DFT results

Within r2SCAN with spin-orbit coupling, bismuth telluroiodide (P3m1) is found to have a r2SCAN+SOC band gap of 0.39 eV.